Calculated properties

Formula & Space group & System & Functional & Remark & Specific surface energy [J/m2] \\
\hline
BaSc4Al5 & P4/mmm, tetragonal & (101) surface plane, t_film = 13.6 Å & PET-MAD-S 1.6 (machine-learned potential) & - & 1.28 \\
Pd3Ag & Pm-3m & (111) surface, 11.3 Å film & SevenNet-0 (machine-learned potential) & - & 1.23 \\
Ag2AuVS4 & I-42m & (100) surface, 5.5 Å film & hybrid DFT (HSE06) & doubtful: it includes the strain energy of another functional's geometry & 0.13 \\
CuAl8 & I4/mmm, tetragonal & (110) surface plane, t_film = 11.9 Å & EAM (force field) & - & 0.97 \\
Ba3Pd2Ga2 & Immm, orthorhombic & (100) surface plane, t_film = 10.9 Å & DFT (r2SCAN) & - & 0.61 \\
HfRuCoAl & F-43m & (110) surface, 6.5 Å film & DFT (PBEsol) & - & 2.49 \\
MgAgSn & F-43m, cubic & (110) surface plane, t_film = 18.2 Å & DFT (LDA) & doubtful: it includes the strain energy of another functional's geometry & 0.92 \\
Sr4PbS5 & I4/mmm, tetragonal & (100) surface plane, t_film = 8.4 Å & r²SCAN+rVV10 & - & 0.92 \\
Ti2Au3 & P4/nmm, tetragonal & (100) surface plane, t_film = 11.8 Å & DFT (r2SCAN) & doubtful: it includes the strain energy of another functional's geometry & 1.90 \\
VPtGa & I4mm & (110) surface, 7.8 Å film & MACE-MPA-0 (machine-learned potential) & - & 1.52 \\
Cs3AuO & P6_3/mmc, hexagonal & (10-10) surface plane, t_film = 20.1 Å & MACE-MPA-0 (machine-learned potential) & - & 0.07 \\
LaIrIn2 & Cmcm, orthorhombic & (010) surface plane, t_film = 5.1 Å & r²SCAN+SOC & - & 0.97 \\
Ti2NiAl & I4/mmm, tetragonal & (100) surface plane, t_film = 4.1 Å & hybrid DFT (HSE06) & doubtful: it includes the strain energy of another functional's geometry & 1.83 \\
Au4GaSnSb2 & I4/mmm & (100) surface, 5.6 Å film & DFT (r2SCAN) & - & 0.47 \\
Hf2PSe & R3m, rhombohedral & (11-20) surface plane, t_film = 5.4 Å & vdW-DF3-opt2 & doubtful: it includes the strain energy of another functional's geometry & 1.44 \\
C14 NbMn2 & - & (10-10) surface plane, t_film = 12.4 Å & DFT (PBEsol) & - & 3.28 \\
LaYAgCu & F-43m, cubic & (110) surface plane, t_film = 7.6 Å & DFT (r2SCAN) & - & 0.95 \\
B19 WIr & - & (110) surface plane, t_film = 5.9 Å & vdW-DF-C09 & doubtful: it includes the strain energy of another functional's geometry & 4.24 \\
Sc5In2Al & I4/mmm, tetragonal & (100) surface plane, t_film = 8.9 Å & HISS & doubtful: it includes the strain energy of another functional's geometry & 1.18 \\
Zn3SSeTe & Imm2, orthorhombic & (100) surface plane, t_film = 6.1 Å & rVV10 & doubtful: it includes the strain energy of another functional's geometry & 0.50 \\
YSc2Ni3 & P4/mmm, tetragonal & (110) surface plane, t_film = 9.0 Å & DFT (r2SCAN) & - & 1.26 \\
In2GeSTe2 & P3m1, trigonal & (11-20) surface plane, t_film = 6.2 Å & DFT (PBEsol) & - & 0.30 \\
Hf6NO & R-3, rhombohedral & (11-20) surface plane, t_film = 11.0 Å & DFT (r2SCAN) & - & 2.66 \\
ScInAl2N4 & C2/m & (010) surface, 6.1 Å film & HISS & doubtful: it includes the strain energy of another functional's geometry & 2.32 \\